DFT results

Calculations on a random O atom in amorphous In-Zn oxide (In:Zn = 1:1) (defect-free) with LAK with a full core hole on r2SCAN geometries (remark: such values missed their lab check; a learned potential made the glass) yield an O K-edge centroid scatter (1σ, 56 sites) of 0.24 eV, a centre of gravity of the oxygen K-edge absorption spectrum in the range 528–548 eV (broadened by 1 eV, calibrated to the experimental ZnO peak), mean for the 3 sites with 2 In and 1 Zn nearest neighbours of 538.29 eV, a centre of gravity of the oxygen K-edge absorption spectrum in the range 528–548 eV (broadened by 1 eV, calibrated to the experimental ZnO peak), mean for the 20 sites with 2 In and 2 Zn nearest neighbours of 538.36 eV, a centre of gravity of the oxygen K-edge absorption spectrum in the range 528–548 eV (broadened by 1 eV, calibrated to the experimental ZnO peak), mean for the 13 sites with 3 In and 1 Zn nearest neighbours of 538.22 eV, a normalized first moment of the O K-edge absorption spectrum over 528–548 eV (1 eV broadening, calibrated to the measured ZnO peak, 6-site average for O bound to 4 In) of 538.06 eV and a centre of gravity of the oxygen K-edge absorption spectrum in the range 528–548 eV (broadened by 1 eV, calibrated to the experimental ZnO peak), mean for the 8 sites with 1 In and 3 Zn nearest neighbours of 538.36 eV.